r²SCAN run on 4H-SiC, C–O complex (C_i–O_i), 4H, q = 0, C1 defect symmetry finished: average C–C bond length over 2 bonds to the defect C = 1.525 Å, d(O–C) at the defect = 1.476 Å, total magnetic moment (spin contribution) = 0 μ_B